Calculated properties

Ti4Ta4Mo3 (C2/m) by r2SCAN → C44 78.2 GPa, C55 78.1 GPa, C66 48.2 GPa, C15 -2.2 GPa, C25 2.0 GPa, C35 2.2 GPa
AuIr3Si4Y2 (P-4m2) by r2SCAN → C11 239 GPa, C12 114 GPa, C13 151 GPa, C33 268 GPa, C44 67.9 GPa, C66 3.5 GPa
BGaIr2 (Cmcm) by r2SCAN (remark: elastically unstable) → C11 447 GPa, C12 215 GPa, C13 127 GPa, C22 352 GPa, C23 160 GPa, C33 567 GPa
AgS4Sn2Y (P2/m) by r2SCAN → C11 91.7 GPa, C12 42.2 GPa, C13 56.9 GPa, C22 104 GPa, C23 50.7 GPa, C33 107 GPa
bayerite AlH3O3 (P21/c) by r2SCAN+rVV10 → C44 57.7 GPa, C55 27.7 GPa, C66 9.2 GPa, C15 18.1 GPa, C25 -13.1 GPa, C35 -42.9 GPa
Ta3AuN (Cmcm) by r2SCAN → C44 57.6 GPa, C55 85.4 GPa, C66 135 GPa
CH3EuO7S (P43) by r2SCAN+rVV10 → C16 3.5 GPa
LaTaSi3 (P63/mmc) by r2SCAN → C11 246 GPa, C12 83.4 GPa, C13 64.1 GPa, C33 222 GPa, C44 82.8 GPa
LiCa2IO6 (P21/c) by r2SCAN → C44 78.5 GPa, C55 63.4 GPa, C66 35.3 GPa, C15 3.1 GPa, C25 -5.5 GPa, C35 1.3 GPa
CoNiP2S6 (C2) by r2SCAN+rVV10 → C46 -1.9 GPa
NiSe6Ta2 (C2/m) by r2SCAN+rVV10 → C11 39.4 GPa, C12 12.0 GPa, C13 17.5 GPa, C22 159 GPa, C23 28.8 GPa, C33 148 GPa
AgLa2Ni (P21/m) by r2SCAN → C46 4.5 GPa
CoNiTe6 (R-3) by r2SCAN → C11 117 GPa, C12 32.9 GPa, C13 53.0 GPa, C33 113 GPa, C44 12.6 GPa, C14 7.6 GPa
KBiP2S7 (P21/c) by r2SCAN+rVV10 → C44 15.7 GPa, C55 14.1 GPa, C66 7.9 GPa, C15 -2.7 GPa, C25 3.6 GPa, C35 2.8 GPa
As2CsH2O8Sc (P-1) by r2SCAN → C11 65.2 GPa, C12 26.9 GPa, C13 25.9 GPa, C22 95.7 GPa, C23 36.8 GPa, C33 77.5 GPa
Ba2RhPtGa (P4/nmm) by r2SCAN → C11 83.8 GPa, C12 35.7 GPa, C13 24.2 GPa, C33 51.8 GPa, C44 10.6 GPa, C66 34.2 GPa
C6FLi3N6O6Sr2 (P63/m) by r2SCAN → C11 165 GPa, C12 53.6 GPa, C13 24.8 GPa, C33 116 GPa, C44 13.5 GPa
CsSb (P212121) by r2SCAN+rVV10 → C44 5.1 GPa, C55 8.6 GPa, C66 2.5 GPa
WNi3Rh (P21/m) by r2SCAN → C46 14.3 GPa
NiO5Te2 (Pnma) by r2SCAN+U → C44 37.9 GPa, C55 26.3 GPa, C66 36.0 GPa
Br3GaLi (P21/m) by r2SCAN+rVV10 → C46 1.9 GPa
AlLa2S6Sc (P21/c) by r2SCAN → C11 111 GPa, C12 65.3 GPa, C13 56.9 GPa, C22 132 GPa, C23 61.7 GPa, C33 142 GPa
Co2Ga3Ru (P4/mmm) by r2SCAN → C11 279 GPa, C12 117 GPa, C13 134 GPa, C33 307 GPa, C44 114 GPa, C66 121 GPa
O12SrTi4Zn3 (Im-3) by r2SCAN → C11 405 GPa, C12 125 GPa, C44 103 GPa